r2SCAN meta-GGA predicts that NbW3Mo2 in Amm2 (+2.25% uniaxial strain along [010], other dimensions held) has a mean distance to the nearest neighbour of 2.737 Å, a shortest distance from Mo to its first shell of neighbours of 2.716 Å and a longest distance from Mo to its first shell of neighbours of 2.804 Å.
DFT (PBEsol) gives ZrMoN2 in R-3m (same cell size and shape as TiMoN2) a mean distance to the nearest neighbour of 2.111 Å and a mean distance from the Zr site to its 6 nearest neighbours of 2.147 Å.
DFT (PBE) gives FeCo2Pt in Cm (+1.5% strain along [001], no Poisson relaxation) a mean distance to the nearest neighbour of 2.560 Å, a shortest distance from Co to its first shell of neighbours of 2.530 Å and a longest distance from Co to its first shell of neighbours of 2.774 Å.
DFT (PBE) gives a sheet of Y3Se4 a mean distance to the nearest neighbour of 2.823 Å, a height between the outermost atoms of 9.898 Å, a lattice constant a of 4.113 Å and a mean distance from the Y site to its 6 nearest neighbours of 2.896 Å.
DFT (PBE) gives CaV2As2 in P-3m1 (under biaxial strain of +1.5% in the (0001) plane, other dimensions fixed) a mean distance to the nearest neighbour of 2.594 Å, a shortest distance from Ca to its first shell of neighbours of 2.999 Å and a longest distance from Ca to its first shell of neighbours of 2.999 Å.
DFT (PBE) gives PrPd2Sb2 in I4/mmm (same cell size and shape as PrNi2Sb2) a mean distance to the nearest neighbour of 2.732 Å and a mean distance from the Pd site to its 4 nearest neighbours of 2.576 Å.
DFT (PBE) gives a sheet of SnZrTe4 (+1% biaxial strain in its plane) a mean distance to the nearest neighbour of 2.930 Å, a height between the outermost atoms of 3.542 Å, a shortest distance from Te to its first shell of neighbours of 2.919 Å and a longest distance from Te to its first shell of neighbours of 3.069 Å.
DFT (PBEsol) gives Pb2GeSSe2 in Immm (same cell size and shape as Pb2SnSSe2) a mean distance to the nearest neighbour of 2.905 Å and a mean distance from the Ge site to its 6 nearest neighbours of 2.908 Å.
DFT (PBE) gives BaSrTi2O6 in Amm2 (+1.2% [010]/[001] shear strain) a mean distance to the nearest neighbour of 2.060 Å, a shortest distance from Sr to its first shell of neighbours of 2.664 Å and a longest distance from Sr to its first shell of neighbours of 3.064 Å.
DFT (PBEsol) predicts that a 2D slab of MoW3S2Se6 (strained -1% along both in-plane axes) has a mean distance to the nearest neighbour of 2.452 Å, a height between the outermost atoms of 3.419 Å, a shortest distance from S to its first shell of neighbours of 2.389 Å and a longest distance from S to its first shell of neighbours of 2.397 Å.
DFT-LDA predicts that a 2D slab of GeTaVS6 (uniaxial strain of +6% in the sheet plane, transverse to the shortest primitive vector, no Poisson relaxation) has a mean distance to the nearest neighbour of 2.365 Å, a height between the outermost atoms of 2.754 Å, a shortest distance from Ge to its first shell of neighbours of 2.407 Å and a longest distance from Ge to its first shell of neighbours of 2.514 Å.
DFT (PBE) gives K2ReCl6 in Fm-3m (same cell size and shape as K2ReBr6) a mean distance to the nearest neighbour of 2.692 Å and a mean distance from the Cl site to its first shell of neighbours of 2.383 Å.
r2SCAN meta-GGA gives MoP2 in Cmc21 (+1.5% [100]/[010] shear strain) a mean distance to the nearest neighbour of 2.259 Å, a shortest distance from Mo to its first shell of neighbours of 2.471 Å and a longest distance from Mo to its first shell of neighbours of 2.510 Å.
DFT (PBE) predicts that Sr2TiRuO6 in P4/mmm (on the lattice of Sr2HfRuO6) has a mean distance to the nearest neighbour of 2.190 Å and a mean distance from the Ti site to its 6 nearest neighbours of 2.021 Å.
r2SCAN meta-GGA gives Hg6SeTe5 in Cmmm (same cell size and shape as Cd6SeTe5) a mean distance to the nearest neighbour of 2.972 Å and a mean distance from the Hg site to its 6 nearest neighbours of 3.015 Å.
DFT (PBEsol) predicts that InAlGa3Sb5 in Pm (+3% strain along [001], no Poisson relaxation) has a mean distance to the nearest neighbour of 2.700 Å, a shortest distance from Sb to its first shell of neighbours of 2.683 Å and a longest distance from Sb to its first shell of neighbours of 2.863 Å.
DFT (PBE) predicts that PtRu2GaAl2 in Cmmm (same cell size and shape as PtNi2GaAl2) has a mean distance to the nearest neighbour of 2.539 Å and a mean distance from the Ru site to its 14 nearest neighbours of 2.747 Å.
DFT (PBEsol) gives InScAlN3 in P21 (same cell size and shape as InGaAlN3) a mean distance to the nearest neighbour of 1.921 Å and a mean distance from the Sc site to its 4 nearest neighbours of 2.044 Å.
r2SCAN meta-GGA predicts that B19 WIr (+1.12% [001]/[010] shear strain) has a mean distance to the nearest neighbour of 2.723 Å, a shortest distance from W to its first shell of neighbours of 2.723 Å and a longest distance from W to its first shell of neighbours of 2.821 Å.
DFT (PBEsol) gives a 2D slab of ordered TiCl1.5Br1.5 (strained +0.5% along both in-plane axes) a mean distance to the nearest neighbour of 2.436 Å, a height between the outermost atoms of 3.047 Å, a shortest distance from Ti to its first shell of neighbours of 2.364 Å and a longest distance from Ti to its first shell of neighbours of 2.584 Å.
DFT (PBEsol) gives WCoGe in P-62m (-3% biaxial strain in the (10-10) plane, other dimensions held) a mean distance to the nearest neighbour of 2.344 Å, a shortest distance from W to its first shell of neighbours of 2.483 Å and a longest distance from W to its first shell of neighbours of 3.099 Å.
DFT (PBE) predicts that a 2D slab of WSe2 has a mean distance to the nearest neighbour of 2.548 Å, a height between the outermost atoms of 3.359 Å, a lattice constant a of 3.318 Å and a mean distance from the W site to its 6 nearest neighbours of 2.548 Å.
DFT (PBEsol) gives K3TaNb2O9 in P4/mmm (+3.38% shear strain between [001] and [110]) a mean distance to the nearest neighbour of 2.148 Å, a shortest distance from Nb to its first shell of neighbours of 1.987 Å and a longest distance from Nb to its first shell of neighbours of 2.001 Å.
DFT (PBEsol) gives CaLaAlO4 in I4mm (on the lattice of SrLaAlO4) a mean distance to the nearest neighbour of 2.077 Å and a mean distance from the Ca site to its 9 nearest neighbours of 2.597 Å.
DFT (PBE) gives Cu in Fm-3m a mean distance to the nearest neighbour of 2.569 Å, a lattice constant a of 3.633 Å and a mean distance from the Cu site to its 12 nearest neighbours of 2.569 Å. As measured, it has a = 3.615 Å (fcc).
DFT (PBEsol) predicts that TeO3 in R-3c (+1.12% shear strain between [0001] and [11-20]) has a mean distance to the nearest neighbour of 1.932 Å, a shortest distance from O to its first shell of neighbours of 1.929 Å and a longest distance from O to its first shell of neighbours of 1.939 Å.
DFT (PBEsol) gives a 2D slab of SbInSe2Te (same cell size and shape as SbGaSe2Te) a mean distance to the nearest neighbour of 2.804 Å, a height between the outermost atoms of 6.931 Å and a mean distance from the In site to its 6 nearest neighbours of 2.773 Å.
DFT (PBEsol) predicts that a 2D slab of NbS2 (strained +1.5% along both in-plane axes) has a mean distance to the nearest neighbour of 2.473 Å, a height between the outermost atoms of 3.083 Å, a shortest distance from S to its first shell of neighbours of 2.473 Å and a longest distance from S to its first shell of neighbours of 2.473 Å.
DFT (PBEsol) predicts that CsRbIn2BrCl5 in Imm2 (same cell size and shape as CsRbAl2BrCl5) has a mean distance to the nearest neighbour of 2.772 Å and a mean distance from the In site to its 6 nearest neighbours of 2.604 Å.
PBE+D3(BJ) gives GaNbS4 in P2/m (under biaxial strain of -1.5% in the (100) plane, other dimensions fixed) a mean distance to the nearest neighbour of 2.403 Å, a shortest distance from Ga to its first shell of neighbours of 2.374 Å and a longest distance from Ga to its first shell of neighbours of 2.621 Å.
DFT (PBEsol) gives PbMoO3 in Pm-3m (same cell size and shape as PbBiO3) a mean distance to the nearest neighbour of 2.336 Å and a mean distance from the Mo site to its 6 nearest neighbours of 2.157 Å.
DFT (PBEsol) predicts that Ge5Si9 in Imm2 (+1.12% [100]/[001] shear strain) has a mean distance to the nearest neighbour of 2.376 Å, a shortest distance from Ge to its first shell of neighbours of 2.391 Å and a longest distance from Ge to its first shell of neighbours of 2.435 Å.